* amorphous InGaZnO4, Ga atom (bonded to 4 O; 3.92 Å from the defect) at an O vacancy holding two H (charge 0; as two H on metals; the missing O was bonded to 3 In and 1 Zn; nearest metals In at 2.1 Å, In at 2.3 Å, Zn at 2.3 Å, In at 2.4 Å and Zn at 2.9 Å): HSE06 on r2SCAN geometries (remark: such values missed their lab check; a learned potential made the glass; includes a lasting rearrangement of the glass) ⁷¹Ga quadrupolar coupling constant C_Q -7.9 MHz
* amorphous Ga2O3, Ga atom (bonded to 4 O; 3.69 Å from the defect) at interstitial H (charge +1; as a hydroxyl; nearest metals Ga at 2.4 Å, Ga at 2.5 Å, Ga at 2.5 Å, Ga at 2.7 Å and Ga at 2.8 Å): HSE06 on r2SCAN geometries (remark: such values missed their lab check; a learned potential made the glass; the sign means little, as η is near 1) ⁷¹Ga quadrupolar coupling constant C_Q -9.4 MHz